DFT results

formula & system & functional & remark & adsorbed-product state energy with respect to the isolated reactants [eV] & reaction energy including product desorption, relative to the separated reactants [eV] \\
\hline
a-Al₂O₃ (7.2 OH/nm²) & reaction O-H* + WCl5 → O-WCl4* + HCl at a full inhibitor layer of acetylacetone (enol) (bound by Hacac + OH* → C5H7O2* + H2O; 3.6 per nm²), less one molecule per cell,, 1.11 nm² supercell & rev-vdW-DF2//r2SCAN+rVV10 & not checked against measurements; a product has no bond to the surface, and might desorb; a surface atom is drawn up, over an unknown barrier; one patch of a glass that a learned potential made; the slab has a lower form & -1.71 & -1.33 \\